antimony at the Σ9 (114)[11̄0] symmetric tilt grain boundary in bcc molybdenum (solute on the Mo site 2.1 Å away from the interface plane, boundary area of 0.84 nm² per solute atom) was studied in r²SCAN (remark: this method missed its lab check), where its E_seg relative to a substitutional site in bulk Mo (negative if bound) equals -0.67 eV.